Calculated properties

HSEsol run on RuInO4 (space group P2/c), (001) surface, 10.4 Å film (remark: not the ground state) finished: calculated bandgap = 1.59 eV
HISS run on V₃Cu (010) surface (space group Cmmm), 7.8 Å thick film finished: calculated bandgap = 0.00 eV
HSE06 run on VMoSi₄ (space group Cmme) finished: calculated bandgap = 0.00 eV
HSE12s run on Ta₂WB₂, (100) film, thickness t ≈ 12 Å (ordered-cell indices), Ti substitution at the outermost Ta sites finished: calculated bandgap = 0.00 eV
HSE06 run on CaAg₂SnS₄ (100) surface (space group I4̄2m), 12.2 Å thick film finished: calculated bandgap = 2.40 eV
RS-DDH run on SrAgTeF (space group P4/nmm) finished: calculated bandgap = 2.29 eV
r²SCAN run on Ru₂IrO₆ (space group P3̄m1) finished: calculated bandgap = 0.00 eV
HSE06 run on Sc3RhNi2Sn3, (10-10) film, about 13 Å thick (on the ordered crystal's own axes) finished: calculated bandgap = 0.00 eV